Simulation summary

orthorhombic F4NiV (space group Cmmm); r²SCAN+U; gain of a spin spiral over the lowest collinear order 0.2 meV per magnetic atom; twist of the spin spiral 186 ° per nm; period of the spin spiral 19 Å; angle from collinear of the spiral's nearest spins that turn 59 °
monoclinic Fe3(H2PO4)(PO4)(OH)5·H2O (space group Cm); r²SCAN+rVV10; gain of a spin spiral over the lowest collinear order 5.0 meV per magnetic atom; angle from collinear of the spiral's nearest spins that turn 72 °
monoclinic FeInO4Zn (space group P2/m); r²SCAN+U+rVV10; gain of a spin spiral over the lowest collinear order 0.0 meV per magnetic atom; share of a twist's cost that competing couplings take away 0.0 %; angle from collinear of the spiral's nearest spins that turn 0.00 °; twist of the spin spiral 0 ° per nm